crystal, symmetry, method, remark, energy of mixing from Ti6NbBi and Zr6NbBi in the Amm2 structure [meV/atom]
BiNbTiZr5, "Amm2, no. 38", r²SCAN+SOC, doubtful: the cell and its end members may not have kept one structure, 3.038